Calculated properties

| Formula | Symmetry | Case | Method | Result | observed |
|---|---|---|---|---|---|
| Cd$_8$S$_5$SeTe$_2$ | Pmm2 | Hg$_{\mathrm{Cd}}$ (site 1 of 6), on 1 of 16 sublattice sites | r2SCAN | cell length a 4.321 Å; length of lattice vector b 8.647 Å; c 12.03 Å; average bond length at the dopant site (4 nearest neighbors) 2.709 Å; change in average atomic volume 0.134 % | - |
| Cd$_3$MgTeSe$_3$ | R3m | - | MACE-MPA-0+D3(BJ) (machine-learned potential) | bulk modulus B$_0$ 43 GPa | - |
| YV$_4$Fe$_8$ intermetallic | I4/mmm | - | PBEsol | cell length a 8.293 Å; c 4.648 Å | a = 8.529, c = 4.796 Å (ThMn12 type) |
| Ti$_2$CrCo intermetallic | P4/mmm | (110) facet, film thickness 4.2 Å | HSE06 | calculated bandgap energy 0.0 eV | - |
| GaAl4As2Sb3 | Cm | - | HSE06 | calculated bandgap energy 0.9 eV | - |
| tungsten titanium molybdenum telluride (W$_2$TiMoTe$_8$) | P1 | V$_{\mathrm{W}}$[0], periodic cell with 24 atoms | rVV10 | density of electronic states g(E) within roughly 0.4 eV on either side of the Fermi level 0.745 states/eV per atom | - |
| ZnSrC$_2$N$_4$ | P2$_1$/m | V$_{\mathrm{Sr}}$[0], periodic cell with 32 atoms | r2SCAN | calculated HOMO-LUMO gap 0.000 eV | - |
| Mo3Ru2Ni | P-6m2 | (11-20) surface, 4.1 Å film | r2SCAN | electron work function 4.1 eV | - |